Mg3ZnSe4 in Cm | HSE06 | average bond length from Mg to its 4 closest atoms 2.569 Å
Mg3ZnTe4 in Cm | HSE06 | average bond length from Mg to its 4 closest atoms 2.789 Å
Mg3ZnS2Te2 in C2 | r2SCAN | average bond length from Mg to its 4 closest atoms 2.625 Å | average bond length from Zn to its 4 closest atoms 2.513 Å
Mg3HgRhNi in C2 | PBEsol | average bond length from Mg to its 4 closest atoms 2.647 Å | average bond length from Hg to its 4 closest atoms 2.672 Å